DFT results

Within EAM (force field), Fe2CoNi2 [R-3m] is found to have an incompressibility of 152 GPa.